DFT results

The complex formed by Y-site Ca and Y-site Zr in C-type yttrium oxide (charge -1, spin 1/2, on the Y site with 6 O at a mean 2.28 Å and the Y site with 6 O at a mean 2.28 Å, about C1 symmetry, nucleus: Y with 6 O at 2.24 to 2.39 Å, 3.8 Å from the atom with the most spin) was studied in HSE06 (remark: hardly checked against measurements for such a metal; the orbital term is left out, and may be large; the isotropic part lacks core polarization), where its ⁸⁹Y Fermi contact coupling a_iso equals -14.6 MHz and its ⁸⁹Y dipolar hyperfine coupling constant T (A∥ = A_iso + 2T) equals -2.34 MHz.